First-principles data

formula & symmetry & method & theoretical E$_{g}$ [eV] & lab value \\
\hline
CaB$_{2}$N$_{2}$H$_{10}$ (calcium amidoborane) & C2 & DFT-HSE06 & 5.18 & - \\
Hg$_{2}$Nb$_{2}$O$_{7}$ & P4$_{1}$2$_{1}$2 & DFT-HSE06 & 2.05 & Hg2Nb2O7 (Fd-3m): band gap = 1.8 eV \\
RbAgTa$_{2}$O$_{6}$ & Fm$\bar{3}$m & DFT (LDA) & 2.01 & - \\
Na2ZnSiS4 & C2 & DFT-HSE06 & 4.34 & - \\
CsSbO$_{3}$ & P2$_{1}$/m & DFT-HSE06 & 4.25 & - \\
YbMg$_{4}$S$_{5}$ & I4/m & DFT-HSE06 & 2.11 & - \\
KNaLiP & P-3m1 & DFT-r2SCAN & 1.04 & - \\
Hg$_{6}$(PF$_{6}$)Te$_{4}$F$_{3}$ & R$\bar{3}$ & DFT-HSE06 & 3.80 & - \\